First-principles data

Calculations on the etch step (*O)Si(OH)3 + H2O(g) → *OH + Si(OH)4(g) (H2O breaking the last Si-O back bond; once the site has reacted with 2 H2O) on a-SiO2 slab carrying 1.4 free OH per nm² of surface (four-coordinate Si site, Si-O = 1.62/1.63/1.63/1.64 Å in the initial state, 1.64 Å bond dissociates, 1.45 nm² periodic cell) with HSE06-D3(BJ)//r2SCAN+rVV10 with a ωB97M-V cluster correction (remark: not checked against measurements; one patch of a glass that a learned potential made; one site of one small amorphous model; the surface is metastable, as it has a lower form) yield a pre-reaction adsorption energy (negative = favorable) of -1.29 eV, a net energy change from isolated reactants to isolated products of 0.85 eV, a final-state energy relative to the separated reactants (products still adsorbed) of -0.29 eV and a desorption energy of the gas-phase product of 1.14 eV. With HSE, we obtain for a Ge dangling bond (backed by two O and one Ge) with P in place of the Ge near the interface of GeO2 on Ge(001) (model 2) (1.2 angstroms inside the GeO2 (amorphous) from interface 1) (remark: one site in one model; the defect moves or rebonds away from this site; its depth differs with its charge; this method missed its lab check) an isotropic part of the 73Ge hyperfine tensor at the atom with the largest spin, charge state +1 of -196.5 MHz.